Relaxed structures from a DFT study of Hf on Si's site near the interface of HfO2 on Si(001)

They can include metastable forms and reference structures, such as a clean host or a free molecule. Learned potentials proposed many of the starting structures, and made any amorphous part.

A periodic cell (H4Hf40O90Si103, charge +2), relaxed in r2SCAN:
237
Lattice="10.8885 0 0 0 10.8885 0 -0.3885 -0.5417 31.6355" pbc="T T T"
O 1.068 4.069 0.196
O 1.325 9.211 0.178
Si 5.341 10.48 0.224
Si 0.104 10.285 0.41
Si 2.3 2.978 0.476
Si 7.533 3.051 0.729
Si 2.424 8.112 0.676
Si 6.037 4.948 0.806
Si 10.872 5.138 0.773
Si 9.29 9.071 1.632
Si 6.578 1.125 1.679
Si 1.202 1.178 1.663
Si 3.998 4.016 1.777
Si 3.974 9.396 1.843
Si 9.321 3.917 2.009
Si 1.232 6.648 2.025
Si 6.82 6.682 2.185
Si 8.05 10.638 2.979
Si 5.278 2.522 3.125
Si 2.584 10.794 3.139
Si 10.774 2.476 3.166
Si 10.694 8.036 3.235
Si 2.684 5.303 3.256
Si 5.303 8.055 3.261
Si 8.127 5.303 3.474
Si 9.352 1.13 4.464
Si 3.917 1.243 4.549
Si 1.246 3.912 4.524
Si 1.21 9.426 4.524
Si 6.707 9.435 4.525
Si 6.624 3.879 4.575
Si 3.951 6.694 4.631
Si 9.473 6.706 4.724
Si 8.041 2.519 5.882
Si 2.587 2.592 5.932
Si 5.313 5.297 5.945
Si 2.56 8.06 5.923
Si 10.728 10.748 5.902
Si 5.327 10.776 5.886
Si -0.05 5.285 5.961
Si 8.029 8.079 5.95
Si 9.389 3.937 7.231
Si 3.941 9.429 7.241
Si 6.655 1.24 7.286
Si 1.186 1.251 7.255
Si 3.922 3.973 7.307
Si 1.242 6.692 7.326
Si 6.664 6.702 7.272
Si 9.377 9.429 7.313
Si 2.578 -0.104 8.598
Si 10.744 2.616 8.634
Si 8.049 5.332 8.592
Si 5.288 8.058 8.622
Si 8.019 -0.107 8.681
Si 5.307 2.611 8.656
Si 2.596 5.339 8.698
Si 10.74 8.051 8.664
Si 3.891 1.266 9.986
Si 9.375 1.296 10.003
Si 1.186 3.987 10.023
Si 6.671 4.026 9.963
Si 3.953 6.728 10.026
Si 9.362 6.687 10.003
Si 1.226 9.449 9.974
Si 6.609 9.43 10.006
Si -0.113 -0.06 11.334
Si 8.034 2.699 11.345
Si 5.237 -0.09 11.374
Si 2.557 2.622 11.388
Si 5.326 5.352 11.371
Si 10.734 5.358 11.402
Si 7.962 8.027 11.352
Si 2.579 8.103 11.361
Si 6.577 1.392 12.611
Si 9.359 9.451 12.568
Si 3.94 4 12.706
Si 1.242 6.736 12.712
Si 1.198 1.287 12.784
Si 9.366 4.026 12.787
Si 6.627 6.693 12.799
Si 3.881 9.453 12.781
Si 7.994 0.006 13.806
Si 10.697 8.121 13.964
Si 5.28 2.673 14.132
Si 2.651 5.384 14.09
Si 5.224 8.053 14.141
Si 2.547 -0.06 14.197
Si -0.121 2.694 14.164
Si 7.999 5.341 14.208
Si 6.667 9.58 15.143
Si 9.236 1.302 15.288
Si 9.455 6.753 15.404
Si 1.115 9.405 15.438
Si 3.957 1.299 15.549
Si 1.298 4.079 15.497
Si 6.591 4.012 15.606
Si 3.915 6.706 15.627
Si 8.103 8.34 16.455
Si 10.316 10.595 16.572
Si 0.327 5.858 16.719
Si 1.982 7.604 16.662
Si 5.55 -0.013 16.752
Si 7.691 2.287 16.785
Si 2.899 2.964 16.889
Si 5.138 5.204 17.112
O 9.167 9.481 17.197
O 6.644 1.1 17.313
O 6.952 7.653 17.323
O 4.021 4.017 17.557
O 10.552 0.446 18.02
H 8.399 2.829 17.968
O 4.984 9.91 17.954
H 2.173 8.02 18.068
O -0.033 5.417 18.222
O 2.311 2.339 18.269
O 5.71 5.773 18.532
Hf 5.947 8.037 19.039
Hf 9.183 10.279 19.322
O 7.684 9.021 19.384
Hf 0.957 1.439 19.467
O 1.642 10.34 19.535
O 3.884 7.947 19.564
Hf 3.647 10.053 19.709
O 10.531 2.876 19.778
O 8.556 6.19 19.84
O 8.051 0.959 19.886
O 4.294 1.12 19.915
O 5.944 3.066 20.035
Hf 10.089 4.897 19.98
Hf 3.907 3.232 20.197
O 10.083 8.793 20.301
O 2.451 4.62 20.461
Hf 6.811 5.005 20.457
O 5.468 9.785 20.616
O 8.479 3.826 20.676
O 6.497 7.172 20.745
O 10.45 0.425 20.787
Hf 6.209 0.972 20.767
O 4.786 5.125 21.042
O 2.051 2.027 21.065
Hf 3.288 6.682 21.122
Hf 8.365 7.894 21.176
Hf 9.18 2.058 21.395
O 0.328 5.329 21.547
Hf 0.822 9.637 21.476
O 1.484 7.706 21.561
O 2.916 10.122 21.631
O 7.635 9.925 21.858
O 7.275 2.002 22.192
O 3.991 2.973 22.229
Hf 1.654 3.877 22.289
O 4.408 7.712 22.313
O 9.117 6.396 22.422
O 6.873 4.995 22.51
O 5.209 0.54 22.622
O -0.239 2.891 22.557
Hf 3.17 0.929 22.727
Hf 5.684 9.162 22.732
O 2.973 5.546 22.906
O 10.168 8.789 22.85
Hf 0.14 6.822 22.993
Hf 4.958 4.651 23.183
O 7.393 8.011 23.249
O 1.026 -0.166 23.261
O 9.19 0.85 23.414
O 2.029 2.324 23.699
Hf 8.605 9.822 23.704
Hf 7.821 6.068 24.038
Hf 6.765 1.541 24.102
Hf 0.184 1.57 24.097
O 0.837 5.115 24.081
O 1.606 7.812 24.333
O 5.83 3.282 24.401
O 6.667 10.413 24.373
O 3.272 -0.189 24.463
O 5.732 6.027 24.55
O 4.943 8.637 24.741
O 9.913 6.722 24.849
O 3.603 4.362 24.968
Hf 2.561 6.11 24.985
Hf 1.611 9.669 25.237
O 8.508 4.485 25.284
O 5.146 1.323 25.554
O 0.243 2.951 25.57
O 8.807 9.694 25.701
O 0.714 0.503 25.8
O 7.959 1.605 25.791
Hf 10.526 4.904 25.795
O 7.642 7.117 25.865
Hf 4.729 10.302 25.882
Hf 4.383 3.059 26.14
Hf 5.667 7.321 26.11
O 3.667 6.857 26.53
O 1.418 5.743 26.607
Hf 9.4 7.866 26.567
O 0.314 8.828 26.693
O 2.995 9.588 26.758
Hf 7.821 3.329 26.912
O 5.86 4.076 27.015
O 6.152 9.25 27.067
Hf 7.986 -0.085 27.346
Hf 0.469 1.894 27.368
O 2.689 2.824 27.371
O 9.792 3.498 27.41
O 9.907 6.086 27.552
O 4.456 0.443 27.947
O 9.791 0.637 27.873
O 7.083 1.748 28.085
O 6.028 6.723 28.103
O 8.924 9.042 28.173
Hf 2.49 6.82 28.251
O 1.408 0.325 28.524
Hf -0.094 9.808 28.669
O 7.869 4.427 28.803
Hf 3.069 10.033 28.795
Hf 5.86 4.891 28.928
O 3.75 5.372 28.945
Hf 10.176 4.737 29.015
O 4.119 8.315 28.996
O 1.554 8.564 29.003
O 0.583 3.096 29.057
O 6.892 -0.445 29.204
Hf 2.574 3.671 29.193
Hf 6.199 8.512 29.193
Hf 5.616 1.186 29.323
O 1.234 5.479 29.258
O 4.862 3.076 29.368
O 7.743 7.397 29.99
O 10.216 10.173 30.545
O 4.286 -0.133 30.55
O 2.63 2.313 30.677
H 7.487 2.327 30.898
O 6.134 5.214 31.002
O 9.632 5.27 31.087
H 2.674 6.895 31.148
O 5.839 8.749 31.225
Hf 7.883 6.371 31.492

A periodic cell (H4Hf40O90Si103), relaxed in r2SCAN:
237
Lattice="10.8885 0 0 0 10.8885 0 -0.3885 -0.5417 31.6355" pbc="T T T"
O 1.401 9.403 0.119
O 1.231 4.178 0.258
Si 5.288 10.665 0.357
Si 0.209 10.456 0.543
Si 2.471 3.132 0.567
Si 7.463 3.213 0.698
Si 0.001 5.195 0.67
Si 2.419 8.225 0.678
Si 5.965 5.135 0.772
Si 1.315 1.349 1.658
Si 6.546 1.319 1.752
Si 7.028 6.929 1.811
Si 9.397 9.392 1.835
Si 9.332 4.006 1.929
Si 4.081 4.181 1.892
Si 3.994 9.43 1.895
Si 1.181 6.746 1.971
Si 8.042 -0.021 3.09
Si 10.769 2.59 3.135
Si 2.597 -0.02 3.153
Si 5.259 2.657 3.237
Si 5.425 8.03 3.16
Si 2.65 5.446 3.264
Si 8.036 5.432 3.292
Si 10.708 8.103 3.278
Si 9.382 1.294 4.528
Si 1.24 4.011 4.512
Si 1.22 9.503 4.546
Si 6.694 9.492 4.497
Si 3.921 1.304 4.589
Si 6.68 4.011 4.583
Si 3.99 6.812 4.596
Si 9.405 6.735 4.658
Si 5.332 -0.059 5.895
Si 10.728 -0.054 5.912
Si 2.567 2.677 5.928
Si 8.045 2.655 5.923
Si 5.307 5.387 5.932
Si 10.805 5.373 5.935
Si 2.588 8.145 5.923
Si 8.026 8.148 5.921
Si 1.196 1.318 7.272
Si 6.678 1.296 7.289
Si 3.938 4.035 7.301
Si 9.407 4.029 7.271
Si 1.25 6.755 7.302
Si 6.669 6.776 7.271
Si 3.957 9.491 7.271
Si 9.384 9.478 7.305
Si 2.581 -0.037 8.607
Si 5.31 2.665 8.648
Si 10.747 2.681 8.646
Si 8.047 5.414 8.605
Si 5.294 8.115 8.636
Si 8.021 -0.059 8.675
Si 2.593 5.396 8.683
Si 10.747 8.108 8.653
Si 3.913 1.307 10.001
Si 9.391 1.331 10.009
Si 1.21 4.028 10.034
Si 6.688 4.068 9.967
Si 9.383 6.74 10.017
Si 3.966 6.761 10.032
Si 1.241 9.487 9.979
Si 6.632 9.466 10.023
Si -0.104 -0.026 11.334
Si 8.042 2.733 11.34
Si 5.248 -0.055 11.374
Si 2.57 2.659 11.394
Si 5.333 5.38 11.374
Si 10.745 5.394 11.402
Si 2.588 8.136 11.36
Si 7.973 8.066 11.363
Si 6.599 1.414 12.622
Si 9.376 9.481 12.584
Si 3.959 4.02 12.725
Si 1.262 6.76 12.723
Si 1.217 1.308 12.792
Si 9.385 4.044 12.792
Si 6.645 6.71 12.808
Si 3.901 9.47 12.789
Si 8.002 0.029 13.804
Si 10.708 8.138 13.958
Si 5.288 2.682 14.136
Si 2.664 5.4 14.095
Si 5.236 8.066 14.142
Si 2.559 -0.045 14.198
Si -0.107 2.709 14.167
Si 8.013 5.352 14.207
Si 6.692 9.582 15.152
Si 9.252 1.306 15.297
Si 9.481 6.757 15.407
Si 1.132 9.409 15.439
Si 1.324 4.083 15.519
Si 3.975 1.294 15.575
Si 6.609 4.009 15.615
Si 3.934 6.711 15.644
Si 8.121 8.33 16.431
Si 10.328 10.588 16.559
Si 0.344 5.859 16.714
Si 1.993 7.606 16.665
Si 5.567 -0.025 16.753
Si 7.698 2.277 16.788
Si 2.92 2.958 16.898
Si 5.153 5.193 17.11
O 9.178 9.476 17.211
O 6.657 1.089 17.342
O 6.989 7.638 17.335
O 4.043 4.005 17.608
O 10.567 0.43 18.024
H 8.4 2.819 17.979
O 5.011 9.885 17.977
H 2.165 8.033 18.072
O -0.029 5.416 18.226
O 2.352 2.341 18.312
O 5.736 5.756 18.543
Hf 5.963 8.002 19.017
Hf 9.194 10.244 19.304
Hf 0.963 1.404 19.448
O 7.687 8.993 19.411
O 1.655 10.307 19.541
O 3.898 7.907 19.58
Hf 3.663 10.011 19.7
O 10.544 2.845 19.785
O 8.051 0.91 19.903
O 4.292 1.081 19.933
O 8.554 6.162 19.852
O 5.938 3.026 20.044
Hf 10.089 4.866 19.956
Hf 3.892 3.19 20.141
O 10.087 8.761 20.299
Hf 6.803 4.973 20.444
O 2.444 4.578 20.461
O 5.463 9.762 20.643
O 8.472 3.785 20.652
O 10.459 0.39 20.784
Hf 6.209 0.946 20.781
O 6.492 7.144 20.752
O 4.779 5.086 21.036
O 2.04 1.98 21.065
Hf 3.307 6.644 21.127
Hf 8.359 7.86 21.171
Hf 9.182 2.025 21.383
O 0.318 5.294 21.534
Hf 0.832 9.601 21.47
O 1.489 7.666 21.566
O 2.922 10.086 21.636
O 7.614 9.894 21.889
O 7.289 1.961 22.213
O 3.982 2.919 22.197
Hf 1.641 3.827 22.264
O 4.395 7.683 22.336
O 9.11 6.353 22.423
O 6.862 4.93 22.506
O -0.249 2.848 22.56
O 5.215 0.512 22.651
Hf 3.175 0.899 22.718
Hf 5.683 9.133 22.738
O 10.158 8.747 22.843
O 2.981 5.472 22.914
Hf 0.135 6.783 22.984
Hf 4.947 4.55 23.179
O 1.042 -0.223 23.271
O 7.387 7.964 23.254
O 9.204 0.787 23.414
O 2.024 2.282 23.682
Hf 8.602 9.771 23.708
Hf 7.819 6.008 24.018
Hf 0.188 1.517 24.089
Hf 6.762 1.49 24.12
O 0.819 5.071 24.062
O 1.592 7.774 24.335
O 5.787 3.186 24.386
O 6.659 10.369 24.407
O 3.292 -0.213 24.49
O 5.719 5.965 24.509
O 9.908 6.682 24.845
O 4.959 8.609 24.761
O 3.61 4.307 25.05
Hf 2.548 6.039 24.958
Hf 1.626 9.631 25.242
O 8.504 4.428 25.26
O 0.245 2.904 25.541
O 5.163 1.298 25.702
O 8.812 9.637 25.71
O 0.708 0.451 25.806
O 7.98 1.525 25.796
Hf 10.502 4.843 25.79
O 7.629 7.067 25.85
Hf 4.722 10.27 25.924
Hf 5.642 7.224 26.044
Hf 4.385 3.036 26.295
O 3.625 6.889 26.464
O 1.39 5.703 26.574
Hf 9.392 7.783 26.563
O 0.309 8.798 26.714
O 2.977 9.586 26.8
Hf 7.821 3.273 26.921
O 5.943 4.109 26.904
O 6.175 9.173 27.108
Hf 8.048 -0.135 27.331
O 2.559 2.673 27.347
Hf 0.487 1.883 27.355
O 9.806 3.431 27.381
O 9.877 6.042 27.534
O 9.819 0.562 27.889
O 4.585 0.18 28.044
O 7.109 1.621 28.094
O 5.987 6.663 28.061
Hf 2.438 6.728 28.187
O 8.972 8.983 28.188
O 1.398 0.264 28.616
O 3.711 5.227 28.622
Hf -0.06 9.72 28.646
O 7.821 4.306 28.76
O 4.794 2.9 28.9
Hf 5.845 4.826 28.928
Hf 3.04 9.987 28.873
Hf 6.013 8.407 29.041
O 1.524 8.496 29.004
O 0.56 3.007 29.093
Hf 10.164 4.684 29.051
O 4.021 8.201 29.078
Hf 2.53 3.615 29.171
O 1.256 5.405 29.205
Hf 5.651 1.158 29.366
O 7.072 10.33 29.382
O 7.625 7.591 30.008
O 4.237 -0.11 30.581
O 9.957 9.998 30.629
O 2.798 2.434 30.743
H 7.28 2.309 30.842
O 5.403 4.987 30.821
O 9.807 5.148 30.923
Hf 8.017 9.111 31.006
H 2.645 7.001 31.139
O 5.984 9.074 31.314

A periodic cell (H4Hf40O90Si103), relaxed in r2SCAN:
237
Lattice="10.8885 0 0 0 10.8885 0 -0.3885 -0.5417 31.6355" pbc="T T T"
O 1.437 9.342 0.142
O 1.206 4.143 0.265
Hf 7.773 8.231 0.28
Si 0.273 10.469 0.42
Si 5.327 10.692 0.36
Si 2.431 3.072 0.525
Si 7.496 3.116 0.709
Si 5.861 4.885 0.715
Si -0.001 5.182 0.668
Si 2.453 8.177 0.683
Si 1.321 1.297 1.668
Si 6.584 1.263 1.799
Si 9.554 9.477 1.81
Si 4.014 4.049 1.915
Si 9.347 3.963 1.927
Si 3.993 9.44 1.882
Si 6.716 6.583 2.037
Si 1.201 6.713 1.98
Si 10.784 2.55 3.14
Si 8.08 10.816 3.101
Si 2.615 -0.035 3.175
Si 5.34 8.057 3.245
Si 5.278 2.594 3.262
Si 2.648 5.398 3.272
Si 10.752 8.104 3.284
Si 8.119 5.335 3.382
Si 9.402 1.259 4.545
Si 1.244 3.971 4.529
Si 6.732 9.461 4.524
Si 3.937 1.265 4.626
Si 6.677 3.959 4.623
Si 3.958 6.759 4.642
Si 1.255 9.48 4.575
Si 9.447 6.744 4.674
Si 5.352 -0.097 5.919
Si 10.75 -0.082 5.932
Si 2.579 2.647 5.949
Si 8.06 2.612 5.949
Si -0.07 5.345 5.949
Si 5.32 5.359 5.96
Si 2.591 8.119 5.966
Si 8.044 8.115 5.952
Si 1.21 1.292 7.293
Si 6.689 1.263 7.314
Si 3.945 4.008 7.321
Si 9.418 4.004 7.284
Si 1.253 6.726 7.329
Si 6.682 6.747 7.295
Si 3.978 9.46 7.297
Si 9.401 9.456 7.324
Si 2.597 -0.063 8.623
Si 8.06 5.385 8.622
Si 8.037 -0.084 8.696
Si 5.32 2.639 8.665
Si 10.761 2.658 8.661
Si 2.604 5.372 8.703
Si 5.312 8.089 8.66
Si 10.755 8.085 8.674
Si 3.923 1.284 10.016
Si 9.404 1.311 10.023
Si 6.697 4.044 9.98
Si 3.977 6.739 10.049
Si 9.391 6.717 10.033
Si 6.646 9.444 10.042
Si 1.254 9.465 9.993
Si 1.219 4.006 10.05
Si -0.091 -0.045 11.345
Si 5.261 -0.074 11.387
Si 2.581 2.639 11.406
Si 8.053 2.713 11.35
Si -0.132 5.375 11.414
Si 5.344 5.36 11.385
Si 7.985 8.046 11.378
Si 2.599 8.117 11.371
Si 6.608 1.398 12.63
Si 9.388 9.464 12.593
Si 3.968 4.003 12.733
Si 1.27 6.744 12.731
Si 1.226 1.291 12.802
Si 9.393 4.028 12.8
Si 6.655 6.693 12.818
Si 3.911 9.454 12.797
Si 8.013 0.014 13.808
Si -0.17 8.125 13.967
Si 5.3 2.669 14.14
Si 2.671 5.387 14.097
Si 5.247 8.054 14.147
Si 2.571 -0.06 14.203
Si -0.099 2.695 14.171
Si 8.023 5.337 14.216
Si 6.702 9.572 15.154
Si 9.258 1.295 15.298
Si 9.486 6.747 15.414
Si 1.142 9.399 15.444
Si 1.328 4.072 15.516
Si 3.982 1.287 15.571
Si 6.616 3.999 15.619
Si 3.94 6.701 15.64
Si 8.129 8.322 16.439
Si 10.339 10.581 16.561
Si 5.569 -0.031 16.749
Si 0.352 5.848 16.715
Si 2.001 7.594 16.665
Si 7.706 2.268 16.791
Si 2.922 2.949 16.891
Si 5.154 5.187 17.105
O 9.193 9.467 17.203
O 6.662 1.081 17.332
O 6.988 7.632 17.329
O 4.041 4.002 17.58
O 10.575 0.431 18.016
H 8.413 2.808 17.978
O 5.004 9.881 17.959
H 2.177 8.015 18.072
O -0.016 5.412 18.225
O 2.343 2.326 18.287
O 5.73 5.756 18.531
Hf 5.959 8.009 19.016
Hf 9.202 10.25 19.301
O 7.69 9.004 19.391
Hf 0.97 1.412 19.453
O 1.653 10.308 19.534
O 3.893 7.904 19.564
Hf 3.658 10.014 19.698
O 10.553 2.855 19.774
O 8.562 6.171 19.836
O 8.062 0.922 19.875
O 4.306 1.078 19.911
O 5.95 3.029 20.021
Hf 10.095 4.877 19.963
Hf 3.913 3.188 20.176
O 10.09 8.766 20.296
Hf 6.809 4.975 20.431
O 2.454 4.575 20.463
O 8.481 3.794 20.641
O 5.467 9.75 20.616
O 6.498 7.146 20.732
O 10.462 0.397 20.776
Hf 6.222 0.925 20.763
O 4.789 5.08 21.033
O 2.058 1.987 21.06
Hf 3.311 6.638 21.121
Hf 8.36 7.871 21.16
Hf 9.185 2.03 21.373
O 0.327 5.308 21.535
Hf 0.835 9.606 21.47
O 1.498 7.673 21.564
O 2.93 10.094 21.63
O 7.609 9.928 21.867
O 7.284 1.969 22.175
O 4.014 2.908 22.217
Hf 1.64 3.837 22.268
O 4.402 7.687 22.305
O 9.118 6.376 22.408
O -0.249 2.858 22.545
O 6.88 4.963 22.48
O 5.215 0.502 22.631
Hf 3.172 0.904 22.728
Hf 5.675 9.144 22.727
O 10.163 8.767 22.843
O 3.004 5.461 22.917
Hf 0.141 6.799 22.989
Hf 4.987 4.553 23.195
O 7.391 7.993 23.226
O 1.039 -0.209 23.254
O 9.194 0.809 23.394
O 2.014 2.298 23.674
Hf 8.596 9.79 23.701
Hf 7.82 6.037 24.003
Hf 0.182 1.524 24.085
Hf 6.773 1.522 24.091
O 0.834 5.078 24.056
O 1.612 7.768 24.328
O 5.942 3.271 24.382
O 6.655 10.391 24.41
O 3.26 -0.187 24.487
O 5.706 6.02 24.476
O 4.917 8.647 24.708
O 9.914 6.699 24.833
Hf 2.581 6.026 24.942
O 3.646 4.285 25.083
O 8.526 4.462 25.217
Hf 1.613 9.621 25.25
O 0.223 2.91 25.535
O 5.127 1.367 25.6
O 8.832 9.669 25.694
O 0.693 0.452 25.795
O 7.983 1.562 25.765
Hf 10.503 4.859 25.774
O 7.626 7.096 25.815
Hf 4.734 10.316 25.87
Hf 5.636 7.289 26.027
Hf 4.375 3.037 26.39
O 3.627 6.888 26.458
O 1.397 5.706 26.558
Hf 9.383 7.819 26.558
O 0.316 8.765 26.704
O 3.006 9.547 26.768
Hf 7.798 3.331 26.859
O 5.939 4.206 26.888
O 6.172 9.219 27.017
Hf 8.001 -0.083 27.303
O 2.497 2.743 27.339
Hf 0.463 1.885 27.356
O 9.778 3.453 27.367
O 9.871 6.053 27.516
O 4.465 0.357 27.931
O 9.79 0.569 27.879
O 7.081 1.741 28.026
O 6.001 6.741 28.005
Hf 2.364 6.742 28.131
O 8.89 8.973 28.19
O 1.399 0.279 28.545
O 7.821 4.369 28.742
O 3.673 5.331 28.695
Hf -0.105 9.768 28.684
O 4.73 2.996 28.761
Hf 3.065 9.992 28.796
Hf 5.852 4.932 28.875
Hf 10.094 4.696 29.031
O 1.582 8.519 28.982
Hf 6.233 8.502 29.05
O 0.521 3.037 29.097
O 4.243 8.396 29.139
O 6.882 -0.432 29.151
Hf 2.496 3.671 29.151
O 1.196 5.436 29.184
Hf 5.611 1.199 29.263
O 7.475 7.23 30.103
O 4.347 -0.036 30.606
O 10.237 10.203 30.555
O 2.789 2.455 30.717
O 5.413 4.883 30.82
H 7.34 2.245 30.869
O 9.769 5.169 30.955
H 2.711 6.949 31.164
O 6.01 8.995 31.414

A periodic cell (H4Hf40O90Si103), relaxed in r2SCAN:
237
Lattice="10.8885 0 0 0 10.8885 0 -0.3885 -0.5417 31.6355" pbc="T T T"
Hf 7.463 7.807 0.11
O 1.346 9.256 0.164
O 1.122 4.052 0.258
Si 5.304 10.563 0.334
Si 0.141 10.348 0.43
Si 2.35 2.978 0.507
Si 7.485 3.117 0.695
Si 10.844 5.128 0.681
Si 2.398 8.121 0.69
Si 5.952 4.995 0.802
Si 1.241 1.193 1.681
Si 6.571 1.201 1.724
Si 9.313 9.232 1.656
Si 3.993 4.046 1.805
Si 3.958 9.37 1.889
Si 9.318 3.915 1.967
Si 1.164 6.648 1.987
Si 6.765 6.51 2.325
Si 8.044 10.719 3.035
Si 10.754 2.482 3.154
Si 5.25 2.56 3.176
Si 2.629 5.332 3.246
Si 10.655 8.051 3.219
Si 2.576 10.79 3.179
Si 5.294 8.014 3.308
Si 8.146 5.195 3.54
Si 9.355 1.165 4.516
Si 1.225 3.915 4.522
Si 1.184 9.406 4.538
Si 6.698 9.438 4.531
Si 3.914 1.237 4.584
Si 6.631 3.838 4.656
Si 3.906 6.689 4.652
Si 9.457 6.699 4.713
Si 2.561 2.598 5.938
Si 8.017 8.074 5.95
Si 10.715 10.745 5.918
Si 5.317 10.768 5.911
Si 8.022 2.499 5.959
Si -0.068 5.292 5.967
Si 5.287 5.293 5.959
Si 2.526 8.056 5.951
Si 1.181 1.24 7.273
Si 6.655 1.194 7.344
Si 9.386 3.939 7.262
Si 3.916 3.956 7.328
Si 6.652 6.697 7.281
Si 3.93 9.413 7.264
Si 9.372 9.408 7.329
Si 1.231 6.673 7.355
Si 2.567 -0.109 8.611
Si 10.735 2.61 8.647
Si 8.036 5.334 8.604
Si 5.276 8.049 8.637
Si 8.012 -0.142 8.713
Si 5.295 2.595 8.673
Si 2.588 5.325 8.717
Si 10.726 8.039 8.681
Si 3.892 1.239 10.011
Si 9.38 1.272 10.021
Si 1.189 3.96 10.047
Si 6.674 4.008 9.977
Si 3.957 6.705 10.048
Si 9.36 6.67 10.027
Si 1.228 9.427 9.99
Si 6.611 9.391 10.041
Si -0.112 -0.078 11.344
Si 8.034 2.682 11.347
Si 5.236 -0.111 11.383
Si 2.556 2.599 11.401
Si 5.327 5.331 11.384
Si 10.732 5.339 11.411
Si 7.957 8.001 11.375
Si 2.579 8.086 11.369
Si 6.585 1.368 12.623
Si 9.361 9.43 12.584
Si 3.944 3.975 12.723
Si 1.246 6.716 12.726
Si 1.204 1.259 12.802
Si 9.371 3.999 12.801
Si 6.632 6.662 12.823
Si 3.889 9.425 12.799
Si 7.994 -0.011 13.8
Si 10.699 8.103 13.964
Si 5.28 2.649 14.133
Si 2.653 5.364 14.089
Si 5.23 8.032 14.149
Si 2.553 -0.083 14.206
Si -0.115 2.67 14.168
Si 8.006 5.315 14.217
Si 6.684 9.556 15.153
Si 9.24 1.274 15.29
Si 9.466 6.731 15.413
Si 1.12 9.381 15.446
Si 1.309 4.056 15.51
Si 3.963 1.274 15.57
Si 6.594 3.983 15.614
Si 3.918 6.681 15.636
Si 8.118 8.316 16.439
Si 10.321 10.572 16.565
Si 5.559 -0.034 16.744
Si 0.333 5.833 16.707
Si 1.981 7.575 16.663
Si 7.694 2.26 16.78
Si 2.907 2.944 16.887
Si 5.139 5.18 17.105
O 9.176 9.461 17.21
O 6.653 1.073 17.333
O 6.975 7.624 17.328
O 4.029 3.992 17.592
O 10.552 0.435 18.018
H 8.404 2.807 17.962
O 4.993 9.888 17.962
H 2.151 7.989 18.073
O -0.035 5.405 18.22
O 2.322 2.339 18.29
O 5.712 5.759 18.528
Hf 5.945 8.026 19.003
Hf 9.171 10.275 19.308
O 7.669 9.021 19.379
Hf 0.946 1.429 19.451
O 1.643 10.335 19.536
O 3.883 7.945 19.557
Hf 3.65 10.048 19.699
O 10.528 2.871 19.78
O 8.548 6.188 19.831
O 8.042 0.958 19.886
O 4.282 1.118 19.907
O 5.927 3.061 20.031
Hf 10.079 4.894 19.963
Hf 3.882 3.227 20.143
O 10.073 8.793 20.292
O 2.434 4.615 20.442
Hf 6.799 5.006 20.432
O 5.459 9.799 20.622
O 8.464 3.818 20.651
O 6.486 7.171 20.726
O 10.443 0.42 20.782
Hf 6.199 0.991 20.762
O 4.77 5.125 21.018
O 2.033 2.02 21.057
Hf 3.286 6.685 21.107
Hf 8.348 7.896 21.159
Hf 9.175 2.057 21.384
O 0.316 5.331 21.532
O 1.478 7.707 21.547
Hf 0.818 9.639 21.472
O 2.913 10.123 21.633
O 7.639 9.928 21.844
O 7.274 2.006 22.192
O 3.971 2.974 22.197
Hf 1.641 3.875 22.265
O 4.402 7.715 22.298
O 9.109 6.397 22.406
O 6.861 4.989 22.488
O 5.197 0.553 22.621
O -0.253 2.894 22.555
Hf 3.162 0.942 22.71
Hf 5.68 9.177 22.707
O 10.165 8.787 22.839
O 2.958 5.541 22.886
Hf 0.131 6.823 22.979
Hf 4.941 4.632 23.152
O 7.381 8.01 23.223
O 1.019 -0.162 23.261
O 9.188 0.852 23.409
O 2.018 2.335 23.686
Hf 8.604 9.822 23.693
Hf 7.821 6.065 24.013
Hf 6.785 1.547 24.112
Hf 0.181 1.577 24.101
O 0.817 5.117 24.069
O 1.595 7.826 24.316
O 6.677 10.422 24.346
O 5.806 3.271 24.377
O 3.256 -0.13 24.484
O 5.721 6.024 24.502
O 4.915 8.687 24.703
O 9.904 6.722 24.833
O 3.603 4.377 24.958
Hf 2.536 6.106 24.957
Hf 1.604 9.677 25.247
O 8.49 4.492 25.272
O 5.195 1.337 25.609
O 0.256 2.959 25.573
O 8.822 9.716 25.689
O 0.703 0.507 25.802
O 7.977 1.612 25.79
Hf 10.501 4.902 25.801
O 7.63 7.151 25.811
Hf 4.709 10.333 25.881
Hf 5.64 7.32 26.019
Hf 4.389 3.085 26.149
O 3.634 6.907 26.473
O 1.406 5.745 26.588
Hf 9.391 7.866 26.555
O 0.313 8.821 26.686
O 2.995 9.616 26.771
Hf 7.791 3.358 26.933
O 5.836 4.1 27.024
O 6.174 9.266 27.009
Hf 8.004 -0.052 27.329
Hf 0.465 1.913 27.381
O 2.706 2.822 27.381
O 9.779 3.486 27.407
O 9.885 6.101 27.528
O 9.8 0.631 27.883
O 4.466 0.447 27.99
O 5.981 6.731 27.97
O 7.087 1.749 28.077
Hf 2.468 6.802 28.209
O 8.908 9.035 28.168
O 1.406 0.322 28.533
Hf -0.094 9.802 28.686
O 7.826 4.416 28.757
Hf 3.073 10.051 28.821
O 3.75 5.38 28.868
Hf 10.183 4.753 29.041
Hf 5.896 4.976 28.996
O 4.18 8.358 29.018
Hf 6.214 8.528 29.008
O 1.579 8.564 28.989
O 0.604 3.099 29.056
O 6.901 -0.44 29.194
Hf 2.59 3.68 29.204
O 1.258 5.481 29.221
Hf 5.643 1.22 29.353
O 4.923 3.117 29.382
O 7.553 7.282 29.921
O 10.233 10.193 30.545
O 4.32 -0.143 30.59
O 2.667 2.321 30.686
H 7.426 2.293 30.87
O 9.738 5.132 30.959
O 5.84 5.423 31.058
H 2.673 6.923 31.16
O 5.876 8.781 31.334
